DFT results

When the Ba5Bi2O2(10-1) surface (Cc) is calculated with DFT-r2SCAN (remark: perhaps lowered by a distortion), the E_surf is 0.5 J/m2.
When the (100) surface of KNa2Sb (Fm-3m) is calculated with DFT-r2SCAN, the E_surf is 0.4 J/m2.
We ran DFT-r2SCAN on the Hf5N2(0001) surface (R-3m) and found that its E_surf is 2.1 J/m2.
When the (124) surface of MgCd3Te4 (Amm2) is calculated with DFT-r2SCAN, the E_surf is 0.3 J/m2.
When the MgSc2S4 thiospinel(100) surface is calculated with DFT-r2SCAN (remark: may be polar), the E_surf is 0.9 J/m2.
When the ordered TbSe0.5S0.5(100) surface (I41/amd) is calculated with DFT-r2SCAN, the E_surf is 0.6 J/m2.
We ran DFT-r2SCAN on the HP-Bi2O3(11-20) surface and found that its E_surf is 0.5 J/m2.
When the Ca2Nb2O7(10-11) surface (P-31m) is calculated with DFT-r2SCAN, the E_surf is 0.6 J/m2.
We ran DFT-r2SCAN on the Sr2F5(010) surface (Ibam) and found that its E_surf is 0.4 J/m2.
When the TiGeTe6(201) surface (C2/m) is calculated with r2SCAN+rVV10, the E_surf is 0.2 J/m2.
We ran DFT-r2SCAN on the (110) surface of Ta8Mn (I4/mmm) (no spin) and found that its E_surf is 2.6 J/m2.
When the ordered Mg0.2Zn0.8O(11-21) surface (P3m1) is calculated with DFT-r2SCAN (remark: may be polar), the E_surf is 1.4 J/m2.